amorphous In-Ga oxide (In:Ga = 1:5), Ga atom (bonded to 5 O; to 6 O without the defect; 2.17 Å from the defect) at an O vacancy (charge +2; the missing O was bonded to 3 Ga; nearest metals Ga at 1.7 Å, Ga at 2.1 Å, Ga at 2.2 Å, Ga at 2.4 Å and Ga at 3.2 Å) by r2SCAN meta-GGA (remark: such values missed their lab check; a learned potential made the glass) -> quadrupole coupling C_Q of ⁷¹Ga 21.9 MHz, field-gradient asymmetry η 0.34
bare CoSi2(111), ending in a Si-Co-Si trilayer, surface Co atom (bonded to 7 Si, and to C of the adsorbate; 0.5 Å below the adsorbate-free surface's top heavy atom) beside intact adsorbed CH2, coverage 0.91 per nm² by r²SCAN on r²SCAN+rVV10 geometries -> Bader charge of Co (ground state) -0.79 e, Bader charge of Co (with the core hole, counting its charge) -0.58 e
non-crystalline InGaZnO4, Ga atom (bonded to 5 O; 3.89 Å from the defect) at an O vacancy holding one H (charge -1; as H on metal; the missing O was bonded to 2 In and 1 Ga; nearest metals In at 1.9 Å, In at 2.5 Å, Ga at 3.1 Å, Ga at 3.7 Å and Ga at 3.8 Å) by HSE06 on r²SCAN geometries (remark: such values missed their lab check; a learned potential made the glass; it may ionize in a larger cell; metals trap two of the electrons, and in HSE06 such forms are almost never as stable as charge +1) -> quadrupole coupling C_Q of ⁷¹Ga 18.6 MHz
clean (110) facet of Mo, reaction [C2H5O]* + Ru(EtCp)2 → EtCp* + [C2H5O]Ru(EtCp) (Ru(EtCp)2 = bis(ethylcyclopentadienyl)ruthenium) at a full inhibitor layer of ethanol (bound by EtOH → C2H5O* + ½ H2; 5.9 per nm²), 1.54 nm² periodic slab, gas held at 10 Pa by transition-state theory on optB88-vdW//r²SCAN+rVV10 (remark: not checked against measurements; a structure isn't fully relaxed; an inhibitor lifts off the surface, over an unknown barrier; from a constrained structure, not a true saddle; with estimated vibrations) -> log10 of the rate constant of the reaction from the adsorbed state in s⁻¹ (250 °C) -38.8
gaseous GeH2(SMe2), name: (dimethyl sulfide)dihydridogermanium by ωB97M-V without VV10//ωB97X-D3(BJ) (remark: not checked against measurements) -> mean static electronic polarizability 13.4 Å³
α-Al2O3(0001) (hydroxylated, bridging OH: 15.3 nm⁻²), band of the symmetric Si-C stretch of CH3 bonded to Si (mixed with the skeletal bend at Al bonded to six O; one mode per cell) at the reacting site after the step O-H* + SiMe3Cl → O-SiMe3* + HCl, 1.4 nm² surface cell by DFT (PBEsol) (remark: not checked against measurements; the product may have lower forms; less sure, as it couples to atoms that were held; rough, from few k-points) -> infrared intensity (per cell, summed over both in-plane directions) 36 km/mol
nickel monoaluminide in Pm-3m, No. 221, (100) surface plane, asymmetric 17.2 Å slab cleaved across an interlayer gap of 1.43 Å to expose nickel and aluminum faces, positions optimized in the 1×1 cell, aluminum face, Al atom nearest the vacuum by r2SCAN meta-GGA (remark: r2SCAN probably overstates the clean faces' magnetism) -> outward displacement from the bulk site -0.06 Å, lateral displacement from the bulk site 0.00 Å, Bader charge 1.27 e, shortest Al-Ni distance 2.412 Å
amorphous In-Ga oxide (In:Ga = 3:1), In atom (bonded to 6 O at 2.14 to 2.24 Å), defect-free, quenched sample 4 by r2SCAN meta-GGA (remark: such values missed their lab check, which had only other elements; a learned potential made the glass) -> quadrupole coupling C_Q of ¹¹⁵In -102 MHz, field-gradient asymmetry η 0.85